First-principles data

Calculations on lanthanum-site molybdenum (Mo_La) in O-La glass (40 at.% La, balance O) with HSE06 (remark: this method missed its lab check; a learned potential made the glass) yield a standard deviation over sites of the vertical level above valence band (charge +3 to +2) of 0.12 eV, a standard deviation over sites of the vertical level above valence band (charge +2 to +3) of 0.15 eV, a standard deviation over sites of the vertical level above valence band (charge +2 to +1) of 0.16 eV, a standard deviation over sites of the vertical level above valence band (charge +1 to +2) of 0.16 eV, a standard deviation over sites of the vertical level above valence band (charge +1 to 0) of 0.14 eV and a standard deviation over sites of the vertical level above valence band (charge 0 to +1) of 0.15 eV.
Calculations on Ta0.9Si0.1O2.45 glass with r2SCAN with HSE06's shift (remark: a learned potential made the glass) yield a theoretical Tauc gap of 4.754 eV and a refractive index at 633 nm of 2.048.
Calculations on amorphous Al54Y24Si22 oxide with r2SCAN+rVV10 (remark: a learned potential made the glass) yield a harmonic heat capacity (500 K) of 0.804 J/(g K) and a harmonic heat capacity (600 K) of 0.845 J/(g K).
With r²SCAN, we obtain for Se0.88Sb0.07Ge0.05 glass (remark: a learned potential made the glass) a static dielectric constant of 11.079.
With HSE06, we obtain for N on O's site in amorphous SnO2 (remark: this method failed its lab check; a learned potential made the glass) a standard deviation over sites of the transition level above valence band (+1/0) of 0.59 eV, a standard deviation over sites of the transition level above valence band (0/-1) of 0.22 eV and a standard deviation over sites of the transition level above valence band (+1/-1) of 0.35 eV.
With r2SCAN+rVV10, we obtain for Ge0.31Te0.3Si0.22Se0.17 glass (remark: a learned potential made the glass) an electronic dielectric constant of 11.5 and a static dielectric constant of 16.1.
With r²SCAN, we obtain for amorphous Co78Fe11Zr11 (remark: a learned potential made the glass; this method failed its lab check) a vibrational thermal conductivity at 300 K of 0.86 W/(m K).
With r2SCAN+rVV10, we obtain for Si0.66Zn0.34O1.66 glass (remark: a learned potential made the glass; this method failed its lab check; its conductivities tend to be low) a Allen-Feldman thermal conductivity (600 K) of 0.860 W/(m K).
Calculations on Ti0.51Al0.49O1.75 glass with r2SCAN+rVV10 (remark: a learned potential made the glass; this method failed its lab check; its conductivities tend to be low) yield a Allen-Feldman thermal conductivity (100 K) of 0.544 W/(m K), a Allen-Feldman thermal conductivity (150 K) of 0.844 W/(m K), a Allen-Feldman thermal conductivity (200 K) of 1.07 W/(m K), a Allen-Feldman thermal conductivity (250 K) of 1.24 W/(m K), a Allen-Feldman thermal conductivity (400 K) of 1.51 W/(m K) and a Allen-Feldman thermal conductivity (500 K) of 1.60 W/(m K).
With r2SCAN+rVV10, we obtain for aluminum silicon oxynitride glass (Si/(Al+Si) = 0.26, N/(N+O) = 0.43) (remark: a learned potential made the glass) a Cahill-Pohl minimum thermal conductivity at 300 K of 1.5 W/(m K), a Cahill-Pohl minimum thermal conductivity at high temperature of 2.0 W/(m K), a longitudinal speed of sound of 8.68 km/s and a transverse speed of sound of 4.82 km/s.
With r2SCAN+rVV10, we obtain for Al0.7P0.3O1.8 glass (remark: a learned potential made the glass) a Cahill-Pohl minimum thermal conductivity at 300 K of 1.3 W/(m K), a Cahill-Pohl minimum thermal conductivity at high temperature of 1.6 W/(m K), a longitudinal speed of sound of 6.74 km/s and a transverse speed of sound of 3.86 km/s.
Calculations on glassy Fe0.8B0.12Si0.08 with r²SCAN (remark: a learned potential made the glass) yield a harmonic heat capacity (500 K) of 0.491 J/(g K) and a harmonic heat capacity (600 K) of 0.498 J/(g K).
With r2SCAN+rVV10, we obtain for silicon boron oxynitride glass (B/(Si+B) = 0.31, N/(N+O) = 0.34) (remark: a learned potential made the glass; the cells have voids) a harmonic heat capacity (500 K) of 1.03 J/(g K) and a harmonic heat capacity (600 K) of 1.11 J/(g K).
Calculations on Hf0.44La0.29Zr0.27O1.86 glass with r2SCAN with HSE06's shift (remark: a learned potential made the glass) yield a theoretical Tauc gap of 5.370 eV and a refractive index at 633 nm of 2.085.
Calculations on amorphous Ge47As8Se45 with r2SCAN+rVV10 (remark: a learned potential made the glass) yield a harmonic heat capacity (500 K) of 0.323 J/(g K) and a harmonic heat capacity (600 K) of 0.325 J/(g K).
Calculations on Zn0.73Si0.27O1.27 glass with r2SCAN+rVV10 (remark: a learned potential made the glass) yield a Cahill-Pohl minimum thermal conductivity at 300 K of 0.95 W/(m K), a Cahill-Pohl minimum thermal conductivity at high temperature of 1.1 W/(m K), a longitudinal speed of sound of 5.11 km/s and a transverse speed of sound of 2.59 km/s.
Calculations on Te0.66Ge0.17Sb0.17 glass with a learned potential yield a density of 5.711 g/cm³, a number density of 29.330 atoms/nm³ and a mean coordination of 2.941.
With r2SCAN+rVV10, we obtain for Al0.36Ge0.3Zr0.19La0.15O1.75 glass (remark: a learned potential made the glass; this method failed its lab check; its conductivities tend to be low) a Allen-Feldman thermal conductivity at 300 K of 0.849 W/(m K) and a thermal diffusivity at 300 K of 0.369 mm²/s.
With r²SCAN, we obtain for glassy Co0.79B0.11Si0.1 (remark: a learned potential made the glass) a harmonic heat capacity (500 K) of 0.469 J/(g K) and a harmonic heat capacity (600 K) of 0.476 J/(g K).
Calculations on Zr0.6Hf0.25Al0.15O1.93 glass with r2SCAN+rVV10 (remark: a learned potential made the glass; this method failed its lab check; its conductivities tend to be low) yield a Allen-Feldman thermal conductivity (600 K) of 1.13 W/(m K).
Calculations on silicon yttrium oxynitride glass (Y/(Si+Y) = 0.4, N/(N+O) = 0.14) with HSE06 (remark: a learned potential made the glass) yield a theoretical gap with tail states of 4.789 eV.
With r2SCAN+rVV10, we obtain for zirconium yttrium oxynitride glass (Y/(Zr+Y) = 0.36, N/(N+O) = 0.2) (remark: a learned potential made the glass) a Cahill-Pohl minimum thermal conductivity at 300 K of 1.0 W/(m K), a Cahill-Pohl minimum thermal conductivity at high temperature of 1.2 W/(m K), a longitudinal speed of sound of 5.97 km/s and a transverse speed of sound of 3.10 km/s.
Calculations on Al0.3Ti0.24Si0.23Y0.23O1.73 glass with r²SCAN (remark: a learned potential made the glass) yield a static dielectric constant of 12.526.
Calculations on amorphous Co76Cr12P12 with r²SCAN (remark: a learned potential made the glass) yield a density of 8.08 g/cm³.